Calculated properties

## FeB-type titanium monosilicide [Pnma, no. 62]
PBEsol results
density of states N(E) averaged over approximately EF ± 0.2 eV: 0.312 states/eV per atom

## lithium silver chloride (LiAgCl2) [R3m, no. 160], magnesium replacing silver, 25% Mg
PBE+D3(BJ) results
remark: doubtful
M_tot per cell: 0.475 Bohr magnetons
highest spin magnetic moment among all atomic sites: 0.053 Bohr magnetons

## auricupride (AuCu3), (111) surface, 6.5 Å film
PBEsol results
E_vac − EF: 4.97 eV

## LiSbSe2 [Cm, no. 8], (010) surface, 5.7 Å film
HSE06@PBE results
calculated minimum direct band gap: 1.279 eV

## AsBiBrNa [R3m, no. 160], freestanding sheet, 1 layer
PBE+D3(BJ) results
formation energy per atom: -0.52 eV atom⁻¹

## BrCaPSr [P4/mmm, no. 123], (110) surface, 9.2 Å film
r2SCAN results
calculated minimum direct band gap: 0.894 eV

## half-Heusler PdSbSc
SevenNet-0 (machine-learned potential) results
formation energy per atom: -1.05 eV atom⁻¹

## GeSi5Sn2 [Pmm2, no. 25], neutral interstitial hydrogen, 32-atom cell, from the pure elements
PBE results
remark: doubtful: it includes the strain energy of another functional's geometry
defect formation enthalpy ΔHf: 1.46 eV

## C2MoSi [P3m1, no. 156], niobium replacing molybdenum, 25% Nb
WC results
density of states N(E) averaged over approximately EF ± 0.4 eV: 0.305 states/eV per atom

## chalcopyrite zinc germanium diphosphide
HSE06 results
calculated VBM–CBM gap: 1.97 eV
measured: band gap 2.2 eV

## Ge4SeTe3, freestanding sheet
HSE06 results
VBM depth below vacuum: 4.51 eV

## copper gallium aluminum sulfide (Cu2GaAlS4) [I-4, no. 82], mercury replacing aluminum, 1 in 4
PBE+D3(BJ) results
remark: doubtful: it includes the strain energy of another functional's geometry
energy of substitution: 2.95 eV

## MgZnO2 [P-4m2]
r2SCANh+D4 results
calculated width of the largest electronic gap close to EF: 3.401 eV
calculated energy separation between the highest filled and lowest empty states: 3.401 eV
measured: Mg0.5Zn0.5O (alloy): band gap 4.5 eV (film)

## diaspore (AlHO2) [Pnma, no. 62], (010) surface, 4.3 Å film
PBEsol results
EA: 4.61 eV

## molybdenum tungsten sulfide (Mo3WS8), freestanding sheet
LDA results
EA: 4.26 eV

## CdPbSTe [R3m, no. 160], bismuth replacing lead, 1 in 7
r2SCAN results
remark: doubtful
energy of substitution: 0.89 eV